First-principles data

monoclinic MgSiO₃ (Cm, monoclinic); PBE; electron effective mass m* 0.43 m₀
hexagonal CrWAs₂Cl₂ (P6̄m2, hexagonal); LDA (VWN); N(E) within ~0.2 eV of EF 0.794 states/eV per atom; largest on-site spin moment 0.003 μ_B